crystal  symmetry  system  theory  work function [eV]
Ti2In  Cmcm  (010) surface, 14.4 Å film  r2SCAN+SOC  4.19